Computed values

Q: What does GGA-PBE give for siderite (ferrous carbonate) (R-3c) (ε_biax = -1.6% in the (0001) plane)?
A: The magnetic moment per atom is 0.80 μB/atom.